When L12 LuAl3 is calculated with r2SCAN meta-GGA, the ΔHf is -0.4 eV per atom.
We ran r2SCAN meta-GGA on FeBi2 (space group I4/mcm) (without spin polarization) and found that its ΔHf is 0.7 eV per atom.
We ran r2SCAN meta-GGA on A15 Mo3Al (space group Pm-3n) and found that its ΔHf is -0.3 eV per atom.
When Ta4NiGe (space group P4/mcc) is calculated with r2SCAN meta-GGA, the ΔHf is -0.3 eV per atom.
When LiGeB (space group F-43m) is calculated with r2SCAN meta-GGA, the ΔHf is -0.1 eV per atom.
We ran r2SCAN meta-GGA on Ca2BiH2 (space group I4/mmm) and found that its ΔHf is -0.8 eV per atom.
When KLiTe (space group P4/nmm) is calculated with r2SCAN meta-GGA, the ΔHf is -1.3 eV per atom.
We ran r2SCAN meta-GGA on CeIn (space group Pmmm) and found that its ΔHf is -0.5 eV per atom.
When LiZnSb (space group F-43m) is calculated with r2SCAN+rVV10, the ΔHf is -0.4 eV per atom.
We ran r2SCAN meta-GGA on Nb3GeN (space group Cmcm) and found that its ΔHf is -0.8 eV per atom.
When marcasite RuP2 is calculated with r2SCAN meta-GGA, the ΔHf is -0.7 eV per atom.
When cubic MgZrF6 is calculated with DFT (PBEsol), the ΔHf is -3.7 eV per atom.